Calculated properties

Within rev-vdW-DF2, rhombohedral GeScSbTe₄ (space group R3m) (remark: doubtful: the gap is so narrow that the bands may be inverted) is found to have a hole mass (harmonic mean over directions) of 0.177 m_e.
rhombohedral H₂TaNbO₆ (space group R3) was studied in PBE, where its hole mass (harmonic mean over directions) equals 1.029 m_e.
Within PBE, tetragonal PZT 50/50 (space group P4/mmm) (remark: doubtful) is found to have a hole mass (harmonic mean over directions) of 1.673 m_e.
Within r2SCAN, cubic SrCaHfTiO₆ (space group F-43m) (on the lattice of SrCaHfZrO6) (remark: doubtful) is found to have a hole mass (harmonic mean over directions) of 1.294 m_e.